Computed values

Crystal & Space group & Case & Theory & Theoretical band gap Eg [eV] \\
\hline
RhNiCuIn2 & P3m1 & at 3 GPa & BEEF-vdW & 0.00 \\
Sr2Zn3Al5 & P-4m2 & biaxial ε∥ = +3%, (110) plane & HSE06 & 0.00 \\
IrAsO2F6 & Cmmm & - & MS1 & 0.57 \\
Pd8Zn2P & C2/m & - & r2SCAN & 0.00 \\